{"compound": "Sc3SiO", "space_group": "Pm-3m", "method": "PBEsol", "bulk modulus [GPa]": 122}